First-principles data

compound	symmetry	system	method	remark	total magnetic moment per atom [μB/atom]
NiAg3	P4/nmm	on the lattice of NiPt3	WC	-	0.1
MnFeCo3Ni3	P4mm	(001) plane strained biaxially by +1.2%	PBEsol	-	1.4
Fe3Ni	Cmmm	-	PBEsol	-	1.9
Nb3VSe8	P-6m2	-	HSE06+D3(BJ)	-	0.3
TaIrNi2	P4/mmm	on the lattice of TaCoNi2	HSE12s	-	0.0
LaEuAg2Cu2Ge4	C222	at the lattice parameters of SrEuAg2Cu2Ge4	HSE06	-	0.7
LaSm3N4	Pm-3m	-3.6% uniaxial strain parallel to [110]	HISS	-	1.9
TiAg	Pm-3m	-	AM05	-	0.5
Ti2VS4Te2	P3m1	at the lattice parameters of W2VS4Te2	rev-vdW-DF2	-	0.1
NiAg2Mn2O6	R3	at 6 GPa	HSE06	-	0.2
RbMnP	P4/nmm	-	LDA	-	0.0
SrMnZn3	Pm-3m	-	HSE06	not the ground state	0.0
NiCo2Pd	P3m1	-	rMS-RPBEl	-	1.1
Fe3Pt2Ni	C2/m	at 9 GPa	AM05	-	1.6
1T-CrS2	-	-	LDA	-	0.7
CrBiS4	-	sheet	rev-vdW-DF2	-	0.3